First-principles data

Q: What does PBE+D3(BJ) give for InBP2 [P-4m2]?
A: The calculated energy of the lowest unoccupied state relative to the highest occupied state is 0.147 eV.

Task: estimate the GGA-PBEsol result for an arsenic dopant on a germanium site (site 1 of 13) in Ge₁₃Si₃ [P3m1] (7.69% As doping).
Answer: calculated energy of the lowest unoccupied state relative to the highest occupied state 0.000 eV

Q: What does rVV10 give for a neutral native sulfur interstitial in S₄TiZr [P3̄m1] (supercell size: 24 atoms)?
A: The calculated energy of the lowest unoccupied state relative to the highest occupied state is 0.000 eV.

Task: estimate the B3LYP result for a neutral Li vacancy in Ag2LiCl2Br [P3m1] (24-atom cell).
Answer: calculated energy of the lowest unoccupied state relative to the highest occupied state 0.000 eV and highest spin moment of any atom 0.172 μB

Task: estimate the GGA-PBE result for a nitrogen dopant on a selenium site (site 4 of 5) in CdMgSe₅Zn₃ [R3m] (20% N doping) (remark: doubtful: the moment doesn't fit the electron count, so bands are partly filled on this k-mesh).
Answer: calculated energy of the lowest unoccupied state relative to the highest occupied state 0.000 eV

Task: estimate the AM05 result for a neutral vacancy on the tin sublattice in MoSn₂ [P6₂22] (supercell size: 27 atoms).
Answer: calculated energy of the lowest unoccupied state relative to the highest occupied state 0.000 eV

Q: What does GGA-PBE give for a neutral silicon-on-molybdenum antisite in MoSi₆W₂ [C222] (supercell size: 36 atoms)?
A: The calculated energy of the lowest unoccupied state relative to the highest occupied state is 0.000 eV.

Q: What does HSEsol give for a neutral Fe vacancy in a sheet of FePS3 (30-atom cell)?
A: The calculated energy of the lowest unoccupied state relative to the highest occupied state is 1.901 eV, the net spin magnetic moment per cell is 2 μB and the highest spin moment of any atom is 0.803 μB.

Task: estimate the DFT-LDA result for Se substituting for P (site 2 of 3) in In2PAs [P3m1] (1 in 9).
Answer: calculated energy of the lowest unoccupied state relative to the highest occupied state 0.000 eV

Q: What does GGA-PBEsol give for a neutral vacancy on the germanium sublattice (site 4 of 5) in Ge₅Si₃ [P3m1] (supercell size: 32 atoms)?
A: The calculated energy of the lowest unoccupied state relative to the highest occupied state is 0.000 eV.

Task: estimate the GGA-PBEsol result for As substituting for Si in SiGe7 [P3m1] (1 in 4).
Answer: calculated energy of the lowest unoccupied state relative to the highest occupied state 0.000 eV

Q: What does GGA-PBE give for a nanosheet of PdSe₅Ta₂?
A: The calculated energy of the lowest unoccupied state relative to the highest occupied state is 0.000 eV.

Q: What does mBJ give for V substituting for Ti in CaCl2-type TiO2 [Pnnm] (under -1.2% of biaxial strain in the (100) plane, 1 in 8)?
A: The calculated energy of the lowest unoccupied state relative to the highest occupied state is 1.646 eV.

Task: estimate the PBE+D3(BJ) result for a bismuth dopant on a tin site in 4H-Se₂Sn [P6₃mc] (biaxial ε_∥ = -3% on (0001), doping level 1/8).
Answer: calculated energy of the lowest unoccupied state relative to the highest occupied state 0.000 eV

Q: What does GGA-PBE give for a neutral vacancy on the silicon sublattice in SiSn₇ [P4̄3m] (supercell size: 32 atoms)?
A: The calculated energy of the lowest unoccupied state relative to the highest occupied state is 0.000 eV.

Q: What does PBE+D3(BJ) give for a magnesium dopant on a silicon site (site 2 of 3) in SiSn [Imm2] (1-in-15 replacement)?
A: The calculated energy of the lowest unoccupied state relative to the highest occupied state is 0.000 eV.

Task: estimate the optB88-vdW result for BiSb [R3m] (remark: doubtful: the k-points may have missed a band edge, or a crossing of bands).
Answer: calculated energy of the lowest unoccupied state relative to the highest occupied state 0.140 eV

Q: What does PBE0 give for a lutetium dopant on a barium site in tetragonal BaO₂ [I4/mmm] (1-in-8 replacement)?
A: The calculated energy of the lowest unoccupied state relative to the highest occupied state is 3.739 eV, the net spin magnetic moment per cell is 1 μB and the highest spin moment of any atom is 0.493 μB.

Q: What does r2SCAN meta-GGA give for a cadmium dopant on an aluminum site in AlAs₄BGa₂ [P3m1] (1-in-9 replacement)?
A: The calculated energy of the lowest unoccupied state relative to the highest occupied state is 0.000 eV.

Q: What does GGA-PBE give for a chlorine dopant on a sulfur site (next to 5 Pb and 1 Sn) in Pb₅S₃Se₃Sn [P1] (1-in-6 replacement)?
A: The calculated energy of the lowest unoccupied state relative to the highest occupied state is 0.000 eV.

Task: estimate the DFT-LDA result for a germanium dopant on a nitrogen site (site 2 of 2) in In₃NP₂ [Pm] (1-in-4 replacement).
Answer: calculated energy of the lowest unoccupied state relative to the highest occupied state 0.000 eV

Task: estimate the HSE06 hybrid DFT result for a hafnium dopant on an indium site (site 1 of 2) in AlIn₂P₃ [P3m1] (1-in-8 replacement).
Answer: calculated energy of the lowest unoccupied state relative to the highest occupied state 0.000 eV

Task: estimate the DFT-LDA result for GeMgSSe [Pmm2].
Answer: calculated energy of the lowest unoccupied state relative to the highest occupied state 0.000 eV

Task: estimate the DFT-LDA result for a chlorine dopant on a sulfur site in Pb₂SSe [P4/nmm] (1-in-8 replacement).
Answer: calculated energy of the lowest unoccupied state relative to the highest occupied state 0.000 eV